DFT results

Within rev-vdW-DF2, SiH$_{2}$OH* → SiHOH* + H* on Ru(10$\bar{1}$1) (remark: not checked against measurements) is found to have a reaction energy relative to isolated adsorbed species, without coadsorbate interactions of -0.36 eV.
Within RPBE//r2SCAN+rVV10, the reaction O-Hf(NEt2)3* → O-Hf(NHEt)(NEt2)2* + CH2=CH2 (alkene elimination; following O-H* + Hf(NEt2)4 → O-Hf(NEt2)3* + HNEt2; the grafted Hf is bonded to one O and one OH of the surface) on α-cristobalite SiO$_{2}$(101) surface with a single-silanol density of 4.9 nm⁻² (1.63 nm² surface cell) (remark: not checked against measurements) is found to have a reaction energy with products at infinite separation of 0.28 eV, an energy of reaction to the separated products, best of the sites examined of 0.04 eV, a reaction energy to the adsorbed products, before desorption of 0.66 eV and an energy cost of desorbing the gaseous product from the surface of -0.38 eV.
Within rev-vdW-DF2, NH$_{2}$* → NH* + H* on Mo(110) precovered with 12.5 × 10¹⁴ NH cm⁻² (surface cell area 1.12 nm²) (remark: not checked against measurements; the layer rearranges into a higher form than its reference, and a lower one may exist) is found to have a reaction energy relative to isolated adsorbed species, without coadsorbate interactions of -0.35 eV.
AlHCl* → AlH* + Cl* on W(110) was studied in rev-vdW-DF2 (remark: this method puts whole depositions too far uphill), where its reaction energy relative to isolated adsorbed species, without coadsorbate interactions equals 0.02 eV.
Within optB88-vdW//rev-vdW-DF2, CH$_{2}$CH* → CH$_{2}$C* + H* on Cu(111) (remark: not checked against measurements) is found to have a reaction energy relative to isolated adsorbed species, without coadsorbate interactions of 0.36 eV.
Within r2SCAN+rVV10, the reaction SiH2(g) → SiH2* (addition to dangling bonds; the Si atom bridges the two sites) at the two atoms of one dimer (bare Ge and bare Ge) on bare silicon (001) wafer surface, 2×1 reconstructed (2.36 nm² surface cell) (remark: not checked against measurements; a structure isn't fully relaxed) is found to have a reaction energy relative to the separated reactants of -3.27 eV.
Within r2SCAN+rVV10, the reaction PhPO3H2 → PC6H6O3* + H* (PhPO3H2 = phenylphosphonic acid) on amorphous Al$_{2}$O$_{3}$ film surface with an areal OH density of 7.2/nm² (1.11 nm² supercell) (remark: not checked against measurements; one patch of a glass that a learned potential made; the slab has a lower form) is found to have a ΔE, separated reactants → adsorbed products of -2.56 eV.
Within RPBE//rev-vdW-DF2, the dissociation of adsorbed Cp into adsorbed cyclo[CCHCHCHCH] and an adsorbed H atom on the Al-terminated Al$_{3}$Ti(110) surface (remark: not checked against measurements) is found to have a reaction energy relative to isolated adsorbed species, without coadsorbate interactions of 0.67 eV.
hfac* + CH$_{3}$CH$_{2}$OH* → Hhfac* + CH$_{3}$CH$_{2}$O* on Rh(111) (Hhfac: hexafluoroacetylacetone (enol), hfac: hexafluoroacetylacetonate) was studied in optB88-vdW//rev-vdW-DF2 (remark: not checked against measurements), where its reaction energy relative to isolated adsorbed species, without coadsorbate interactions equals -0.14 eV.
Within ωB97M-V//r2SCAN+rVV10, the reaction PH3 → PH2* + H* (opening one of the surface's Si-Si bonds) on H-passivated Si(100)-2×1 with each dimer atom bonded to one H (1.18 nm² supercell) (remark: not checked against measurements) is found to have a ΔE, separated reactants → adsorbed products of -0.38 eV.
Within rev-vdW-DF2, the dissociation step NH(a) → H(a) + N(a) on CsCl-type RuSi(110) terminated by both Ru and Si (remark: not checked against measurements) is found to have a reaction energy relative to isolated adsorbed species, without coadsorbate interactions of 0.61 eV.
Within r2SCAN+rVV10//rev-vdW-DF2, the reaction SiFCH3* → SiCH3* + F* on Si-terminated tetragonal MoSi2(112) (remark: not checked against measurements; the surface itself rearranges) is found to have a reaction energy relative to isolated adsorbed species, without coadsorbate interactions of -0.38 eV.
Within optB88-vdW//r2SCAN+rVV10, the reaction N-H* + SiMe2(C2H4CF3)(NMe2) → N-SiMe2(C2H4CF3)* + HNMe2 (SiMe2(C2H4CF3)(NMe2) = (dimethylamino)dimethyl(3,3,3-trifluoropropyl)silane) on amorphous Si$_{3}$N$_{4}$ with 4.3×10¹⁴ cm⁻² NH$_{2}$ and 4.3×10¹⁴ cm⁻² NH (1.16 nm² supercell) (remark: not checked against measurements; its edge-sharing tetrahedra may be unusually reactive; one patch of a glass that a learned potential made; the slab has a lower form) is found to have a ΔE, separated reactants → adsorbed products of -1.15 eV, a net reaction energy with reactants and products at infinite separation of -0.68 eV and a reaction energy for desorption of the gaseous product of 0.47 eV.
Within RPBE//rev-vdW-DF2, the reaction NiCl(a) → Ni(a) + Cl(a) on NiAl(110) with a mixed Al/Ni termination (remark: this method puts whole depositions too far uphill) is found to have a reaction energy relative to isolated adsorbed species, without coadsorbate interactions of 0.51 eV.
Within r2SCAN+rVV10, the reaction N-H* + RuO4 → N-RuO3(OH)* on AlN(0001), with NH2 on three in four of the top Al atoms and NH3 on the rest (1.00 nm² cell) (remark: not checked against measurements; the polar slab has an unscreened field) is found to have a ΔE, separated reactants → adsorbed products of 0.93 eV.
Within r2SCAN+rVV10, the reaction RuO4 → RuO3(H)* + O(H)* (in which its Ru-O bond parts, with what it took from the surface in brackets) on 4H-SiC(0001) slab with every top-layer silicon atom terminated by one hydrogen atom (0.98 nm² supercell) (remark: not checked against measurements; a structure isn't fully relaxed; on the hexagonally stacked one of this polytype's two terraces) is found to have a ΔE, separated reactants → adsorbed products of -4.87 eV.